Calculated properties

| crystal | case | theory | remark | Bader charge of the attacked Si [e] | Bader charge of the leaving O [e] |
|---|---|---|---|---|---|
| a-SiOCN (11 at.% H, Si40O40N18C10H14 supercell) | reaction Si-O + HBr → Si-Br + H-O of one molecule with one Si-O bond, unperturbed host, one bond chosen as typical (1.64 Å): attacked Si coordinated by 2 O and 2 C, leaving O by 2 Si, angle to the bond 120° | r2SCAN+rVV10 | the glass is a bond-switching model | 2.98 | -1.63 |